Calculated properties

Task: estimate the r2SCAN+rVV10//rev-vdW-DF2 result for the CCHCHCHCC/Ir(100) adsorption system (remark: the same calculation in rev-vdW-DF2 missed its lab check).
Answer: formation energy with CH4(g) and H2(g) as reference states 6.04 eV

Task: estimate the r2SCAN result for chlorine substituted for iridium at the coincidence interface of IrAl(110) and oxygen-terminated alpha-quartz SiO2(0001) (minimum-energy site, areal solute density 1/1.27 nm⁻², commensurate 10:6 surface cells, θ = 0°, ε(SiO2) = 1.4%, -0.6%) (remark: an idealized interface, with no sites tried inside the SiO2; the partner has distorted; the host has moments that may be an artifact).
Answer: d_min(Cl-Ir) at the Cl solute 2.39 angstrom, d_min(Cl-O) at the Cl solute 3.03 angstrom, d_min(Cl-Al) at the Cl solute 3.18 angstrom, d_min(Cl-Si) at the Cl solute 3.29 angstrom, Cl solute charge from Bader analysis -0.46 e and Voronoi volume of the Cl solute 21.0 Å³

Q: What does r2SCAN+rVV10 give for monoclinic (P21/c) ZrO2 with V on 6.25% of the cation sites and N on 3.12% of the anion sites (stress-free, one quasi-random Zr30V2O62N2 cell) (remark: not checked against measurements)?
A: The direction-averaged optical permittivity is 5.07.

Task: estimate the optB88-vdW//rev-vdW-DF2 result for AlF3 on the mixed aluminum/ruthenium-terminated RuAl (110) surface (remark: the same calculation in rev-vdW-DF2 missed its lab check).
Answer: adsorbate binding energy (negative = attractive) -1.71 eV and formation energy relative to Al(s), HF(g) and H2(g) -5.77 eV

Task: estimate the r2SCAN+rVV10 result for N in place of O at the 180° domain wall on (010) in polar orthorhombic (Pca21) ZrO2 (with the tetragonal pattern kept and the polar layers in register, charge -1, defect at (0.25, 0.75, 0.25) of the non-polar parent's cell, 3-fold O site, one defect per 54 Å² of wall, wall moving with oxygen staying in its cation tetrahedron) (remark: not checked against measurements).
Answer: intrinsic domain-wall motion barrier (no defect) for the same wall area 0.096 eV

Task: estimate the PBEsol ΔSCF on r2SCAN+rVV10 geometries result for a surface Al atom (bonded to 3 N, and to Cl of the adsorbate; level with the adsorbate-free surface's top heavy atom; Al-N 1.84 to 1.95 Å, Al-adsorbate Cl 2.20 Å; one of 2 alike) beside intact adsorbed TaCl5 on bare AlN(10-10) (coverage 1.08 per nm²) (remark: its lab check passed, but had no case like this; partly dissociated, with a bond stretched by over 18%; at best metastable, as a reacted form is lower).
Answer: aluminum 2p3/2 core-electron binding energy shift (ΔCEBE) from the same level in the substrate 1.06 eV

Q: What does HSE06 on r2SCAN geometries give for the O atom (of those within 4 Å) whose 1s level changes most at interstitial H (charge -1) in amorphous In-Ga-Zn-O (In:Ga:Zn = 1:4:1) (remark: such values missed their lab check; a learned potential made the glass; some sites include a lasting rearrangement of the glass; most sites probably have a lower form)?
A: The 32-site mean of the magnitude of C_Q = eQV_zz/h for O-17 is 4.64 MHz, the ¹⁷O C_Q magnitude (min of 32 sites) is 1.94 MHz, the max abs(C_Q) of ¹⁷O over 32 sites is 6.52 MHz, the standard deviation (1σ) of the magnitude of the ¹⁷O quadrupolar coupling constant C_Q over 32 sites is 1.22 MHz, the mean absolute ¹⁷O NQCC (C_Q) for the 6 sites with a first coordination shell of 2 Ga and 1 Zn is 5.29 MHz and the mean magnitude of the nuclear quadrupole coupling constant C_Q of ¹⁷O over the 4 sites bonded to 3 Ga is 5.30 MHz.

Task: estimate the harmonic transition-state theory on rev-vdW-DF2 result for the step in which adsorbed NH3 and adsorbed O react to give adsorbed NH2 and adsorbed OH on Pt(111) (remark: this method missed its lab check on barriers; the saddle is mainly another motion than the bond's breaking).
Answer: log10 of the forward rate constant in site⁻¹ s⁻¹ at 200 °C and unit coverages -5.7, log10 of the forward rate constant in site⁻¹ s⁻¹ at 300 °C and unit coverages -2.3, log10 of the forward rate constant in site⁻¹ s⁻¹ at 400 °C and unit coverages 0.0 and 300 °C reverse rate constant per site at unit coverages, log10(k/s⁻¹) 3.7

Task: estimate the r2SCAN+rVV10 result for the reaction Si-N + CH3OH → Si-OCH3 + H-N of one molecule with one Si-N bond in amorphous SiOCN with 11% H (modelled as Si40O40N18C10H14) (at one 1.78 Å bond picked as typical, with the attacked Si bonded to 1 O, 2 N and 1 C, and the leaving N to 3 Si at angles of 109° and 126° to the bond, with the molecule beside it, before it reacts) (remark: the glass is a bond-switching model).
Answer: net charge on the attacked Si by Bader partitioning 3.05 e, leaving N Bader charge -2.29 e, QTAIM charge of the molecule's O atom -1.19 e and Bader charge on the transferred H atom 0.63 e

Q: What does PBEsol ΔSCF on r2SCAN+rVV10 geometries give for a surface Ru atom (bonded to 9 Ru, and to Ti of the adsorbate; level with the adsorbate-free surface's top heavy atom) beside intact adsorbed TiF4 on clean Ru(0001) (θ = 0.99 nm⁻²) (remark: its lab check passed, but had no case like this)?
A: The Ru 3d5/2 core-level binding energy relative to E_F (calibrated against one experimental peak) is 279.53 eV and the ruthenium 3d5/2 core-electron binding energy shift (ΔCEBE) from the same level in the substrate is -0.47 eV.

Task: estimate the r2SCAN+rVV10 result for the reaction Si-O + H2 → Si-H + H-O of one molecule with one Si-O bond in normal-density amorphous SiO2 generated by bond switching (one 1.64 Å bond in a 129° Si–O–Si bridge, selected for low TS energy, attacked Si center bearing 4 O, leaving O shared by 2 Si, evaluated prior to the molecule's arrival) (remark: the glass is a bond-switching model).
Answer: net charge on the attacked Si by Bader partitioning 3.26 e and leaving O Bader charge -1.63 e

Q: What does HSE06-D3(BJ)//r2SCAN+rVV10 with a CCSD(T) cluster correction give for the etch step (*Si)3Si(OCH3) + HCl(g) → (*Si)2SiCl(OCH3) + *SiH (HCl breaking the Si-Si back bond) on H-Si(111) surface with each top Si atom singly terminated (supercell cross-section 1.15 nm²) (remark: not checked against measurements)?
A: The E_ads = E(surface + reactant) − E(surface) − E(reactant) is -0.29 eV and the E(product) − E(separated reactants) is -0.06 eV.

Task: estimate the dielectric-dependent range-separated hybrid r2SCAN result for Ni_Mo with an adjacent S vacancy in freestanding single-layer 2H-MoS2.
Answer: favored charge state with the Fermi energy at the gap centre 0.00 e, highest accessible stable charge state q 1 e and q_min (stable charge states) -1 e

Task: estimate the r2SCAN result for a complex of Si-site Mg and the Si vacancy in 4H-SiC (Si(k) and Si(k) sites, total magnetization 1 μ_B (q = +1) and 0 μ_B (q = 0)) (remark: the spin is unsure; may be a broken-symmetry spin state; the same atoms are lower as another defect; such energies were too low in their lab check).
Answer: vertical emission energy for radiative electron capture at charge state +1 2.23 eV and vertical photoionization energy for hole emission from charge state +1 0.38 eV

Q: What does ωB97M-V/SMD//B3LYP-D4 give for aqueous Si-O scission with H2F3⁻ as the etching species (Si(OSiH3)2(OH)-OH cluster for SiO2) (associative attack at 1 molar etchant, with 3 more water molecules included explicitly) (remark: this method missed its lab check)?
A: The free energy of activation ΔG_act (25 °C, max. rise from reactants or any prior minimum) is 46.3 kJ/mol, the log10(k_Eyring/s⁻¹) per bond at 25 °C with 1 mol/L etchant is 4.7 and the log_10 of the per-bond second-order Eyring rate constant (M⁻¹ s⁻¹) at 25 °C in the dilute limit is 4.7.

Task: estimate the r2SCAN result for Se-site-doped ZnSe (F-43m) with 3.4×10²⁰ I atoms per cm³ (1.56% of that sublattice) (neutral dopants on a regular lattice, r2SCAN cell of the dopant-free crystal, SOC off) (remark: not checked against measurements).
Answer: E_F − E_C (rigid-band approximation, undoped host at the same electron concentration) 0.876 eV and DOS at the Fermi level in the rigid-band approximation (undoped host, same electron density) 8.8e+20 per eV per cm³